Calculated properties

Formula & Symmetry & Functional & Result \\
\hline
ordered In0.25Ga0.5Al0.25Sb & Cm & PBE+D3(BJ) & computed bandgap 0.00 eV \\
intermetallic Fe2CuAl & Pmmm & MACE-MPA-0 (machine-learned potential) & lowest zone-centre optic mode frequency (negative when imaginary) 113.8 1/cm \\